First-principles data

When SnAlIr4Sr4Si2 in I4mm, No. 107 is calculated with MACE-MPA-0 (machine-learned potential), the bulk modulus B0 is 42 GPa. When SnPt2La in R-3m, No. 166 is calculated with PET-OMAD-S (machine-learned potential), the bulk modulus B0 is 100 GPa. When YCN2F in Cmcm, No. 63 is calculated with PBEsol, the bulk modulus B0 is 90 GPa. When TiNbC in R3m is calculated with PBEsol, the bulk modulus B0 is 183 GPa. When InNi2Au3 in P-6m2, No. 187 is calculated with PBEsol, the bulk modulus B0 is 159 GPa. We ran PET-OMat-S (machine-learned potential) on Nb2WC2Si in P63/mmc, No. 194 and found that its bulk modulus B0 is 228 GPa. When Cu2ZnAu3Ni6 in C2/m, No. 12 is calculated with PET-OMat-S (machine-learned potential), the bulk modulus B0 is 168 GPa. We ran PBEsol on InCuMgTe2S in Cm, No. 8 and found that its bulk modulus B0 is 51 GPa. When In6As5Sb in P-4m2, No. 115 is calculated with PET-OMat-S (machine-learned potential), the bulk modulus B0 is 46 GPa. When HgTe in P3221, No. 154 is calculated with r2SCAN, the bulk modulus B0 is 14 GPa. Experimentally, HgTe (phase not stated) has a bulk modulus of 47.6 GPa (4 K, adiabatic). We ran PET-MAD-S 1.6 (machine-learned potential) on CdSb2 in P-3m1, No. 164 and found that its bulk modulus B0 is 42 GPa. We ran PBEsol on Ga2PdHf in P4/mmm, No. 123 and found that its bulk modulus B0 is 140 GPa. We ran PBEsol on AlGa3Si2O10 in Pnn2 and found that its bulk modulus B0 is 141 GPa. When CdBeSSe in P-4m2 is calculated with PET-MAD-S 1.6 (machine-learned potential), the bulk modulus B0 is 68 GPa. We ran PBEsol on Ni2ZrSi2 in I4/mmm, No. 139 and found that its bulk modulus B0 is 185 GPa. We ran PBEsol on W2Nb2CN3 in Pm, No. 6 and found that its bulk modulus B0 is 369 GPa. When Fe3LiNa2O6 in C2/m, No. 12 is calculated with MACE-MPA-0 (machine-learned potential), the bulk modulus B0 is 123 GPa. We ran PBEsol on ScSb2Se4Br in C2/m, No. 12 and found that its bulk modulus B0 is 25 GPa. We ran PBEsol on InLu3O4F4 in P1, No. 1 and found that its bulk modulus B0 is 134 GPa. We ran MACE-MPA-0 (machine-learned potential) on Cu2BaO3 in Cmmm, No. 65 and found that its bulk modulus B0 is 84 GPa. We ran r2SCAN+D3(BJ) on BiAl4Sb3 in I4mm, No. 107 and found that its bulk modulus B0 is 24 GPa. We ran SevenNet-l3i5 (machine-learned potential) on V2Ir3Mg in P4/mmm and found that its bulk modulus B0 is 206 GPa. We ran PBEsol on FeNbW in Imma, No. 74 and found that its bulk modulus B0 is 222 GPa. We ran MACE-MPA-0 (machine-learned potential) on PbGaNaO4 in I-4, No. 82 and found that its bulk modulus B0 is 44 GPa.